Fe4Sb (I4/mmm) by DFT-r2SCAN => heat of formation 0.2 eV/atom
GeMoO4 (P213) by DFT-r2SCAN => heat of formation -1.8 eV/atom
Mo2SiO5 (P-1) by DFT-r2SCAN => heat of formation -2.2 eV/atom
ThCoCl6 (P21/c) by r2SCAN+U+rVV10 => heat of formation -1.9 eV/atom
Zn2SrAsP (P21/m) by DFT-r2SCAN => heat of formation -0.8 eV/atom
Ta2Mg3N4 (P2/m) by DFT-r2SCAN => heat of formation -1.2 eV/atom
boron nitride (P63/mmc) by HSE06+D3 => heat of formation -1.3 eV/atom [measured: formation enthalpy = -254 kJ/mol (hexagonal (graphite-like))]
BaTi(BO3)2 (R-3) by r2SCAN+rVV10 => heat of formation -3.1 eV/atom
CoFe11B24 (Cmc21) by DFT-r2SCAN => heat of formation -0.1 eV/atom
RuInNiLaO6 (P-1) by r2SCAN+U => heat of formation -2.1 eV/atom
Ga2AgPd (P-3m1) by DFT-r2SCAN => heat of formation -0.2 eV/atom
NbF (P31) by DFT-r2SCAN => heat of formation -1.9 eV/atom
NbAuMnS4 (P3m1) by r2SCAN+rVV10 => heat of formation -0.9 eV/atom
Cr2AlMg2F15 (P1) by r2SCAN+U => heat of formation -3.2 eV/atom
TaCuSr2O6 (R-3) by r2SCAN+U => heat of formation -2.7 eV/atom
tristrontium diphosphide (Pnma) by DFT-r2SCAN => heat of formation -1.3 eV/atom [measured: Sr3P2 (phase not stated): formation enthalpy = -152 kcal/mol (298 K)]
Ni4CuSe5 (R3m) by r2SCAN+rVV10 => heat of formation -0.3 eV/atom
V3Rh5O16 (Cmmm) by r2SCAN+rVV10 => heat of formation -1.6 eV/atom
LaYTiO5 (P21/m) by DFT-r2SCAN => heat of formation -3.7 eV/atom
NbTi3P5 (P21/m) by r2SCAN+rVV10 => heat of formation -1.1 eV/atom
FeNaO3 (R-3) by DFT-r2SCAN => heat of formation -1.5 eV/atom
In2PdGeTe5 (P-3m1) by r2SCAN+rVV10 => heat of formation -0.3 eV/atom
MgSb5 (C2/m) by r2SCAN+rVV10 => heat of formation -0.1 eV/atom
Bi2Ag2O3 (P1) by r2SCAN+rVV10 => heat of formation -0.9 eV/atom
OsWZr (Imma) by DFT-r2SCAN => heat of formation -0.3 eV/atom
Al4CuFe3 (I4/mmm) by DFT-PBEsol => heat of formation -0.3 eV/atom
NiMgLa2O5 (P21/m) by r2SCAN+U => heat of formation -3.0 eV/atom
Pt2ZrHfGeSi (P21/m) by r2SCAN+D4 => heat of formation -1.1 eV/atom
antiperovskite rubidium auride oxide by DFT-r2SCAN => heat of formation -0.8 eV/atom
MnGeO4 (Pmmm) by DFT-r2SCAN => heat of formation -1.9 eV/atom
RuAlO3 (P-1) by DFT-r2SCAN => heat of formation -2.0 eV/atom
In2GeO2 (P2/m) by DFT-r2SCAN => heat of formation -1.2 eV/atom